First-principles data

gaseous Hf(NMe2)3(OSiH3), name: tris(dimethylamido)(siloxo)hafnium by ωB97X-D3(BJ) => Hf-N distance (center to ligand) 2.034 Å, Hf-O distance 1.985 Å, N-Hf-N angle 108 degrees, N-Hf-O angle 111 degrees